Calculated properties

compound & space group & theory & remark & mixing enthalpy with respect to P4/nmm KCaAs and P4/nmm KCaP [meV atom⁻¹] \\
\hline
ordered KCaAs$_{0.25}$P$_{0.75}$ & I4mm & r2SCAN & - & 0.715 \\
ordered KCaAs$_{0.75}$P$_{0.25}$ & I4mm & LDA & doubtful: it includes the strain energy of another functional's geometry & 0.595 \\